HSE06-D3(BJ)//r2SCAN+rVV10 run on m-ZrO2(-111) fluorinated to 18.0 F per nm², reaction Zr(NMe2)2* + F* + Ga(NMe2)3(g) → Zr(NMe2)3* + GaF(NMe2)2(g) at a top Zr atom (originally bonded to 6 F; already out on the surface, 6.4 Å from its lattice site), in a rebuilt form of the surface, 1.33 nm² cell (remark: not checked against measurements; includes a rearrangement of the surface; the last uptake includes an O atom's return to its site; the surface has many rebuilt forms, and lower ones may exist; the surface is metastable, as it has a lower form) finished: ligand uptake energy (negative = exothermic) = 0.61 eV
HSE06-D3(BJ)//r2SCAN+rVV10 run on a-ZrF4, reaction ZrBr2* + F* + HBr(g) → ZrBr3* + HF(g) at a top Zr atom (originally bonded to 6 F), 1.39 nm² cell (remark: not checked against measurements; a state may be metastable; one site of one small amorphous model) finished: ligand uptake energy (negative = exothermic) = 0.66 eV